Simulation summary

Formula; Space group; System; Theory; Remark; E_surf [J/m²]
pyrite-type SnN₂; -; (001) face, t_film = 5.1 Å; PET-MAD-S 1.6 (machine-learned potential); -; 1.41
Ba₃Cu₂O₆; I4/mmm; (101) face, t_film = 7.7 Å; r2SCAN; doubtful: it includes the strain energy of another functional's geometry; 0.71
In₂Al₂PSb₃; Cm; (010) face, t_film = 6.6 Å; HSEsol; doubtful: it includes the strain energy of another functional's geometry; 0.65
Cr₃Pd₇; C2/m; (100) face, t_film = 13.5 Å; r²SCAN+rVV10; "not the ground state; doubtful: it includes the strain energy of another functional's geometry"; 2.00
Y₃Cu₂In₃; P6̄2m; (101̄0) face, t_film = 12.9 Å; PET-OMat-S (machine-learned potential); -; 1.15
NbMnIrAl; F4̄3m; (110) face, t_film = 8.6 Å; PET-OMat-S (machine-learned potential); -; 2.13
La₅Ag₄Cu; P4/mmm; (101) face, t_film = 14.5 Å; HSE06; doubtful: it includes the strain energy of another functional's geometry; 0.93
FeCo₅Zn₂; I4/mmm; (100) face, t_film = 3.9 Å; PET-OMat-S (machine-learned potential); -; 1.84